[LDA] ZrSnSe2Te2 [P3m1]: density of electronic states g(E) within roughly 0.2 eV on either side of the Fermi level = 0.301 states/eV per atom
[PBEsol] Cu₅SnSi [P4/mmm]: density of electronic states g(E) within roughly 0.2 eV on either side of the Fermi level = 0.275 states/eV per atom, arithmetic mean of the Voigt and Reuss shear moduli = 47.31 GPa, Young's modulus (Voigt–Reuss–Hill average) = 127.0 GPa, second-order elastic constant C11 = 215.6 GPa, second-order elastic constant C12 = 72.50 GPa, second-order elastic constant C13 = 108.1 GPa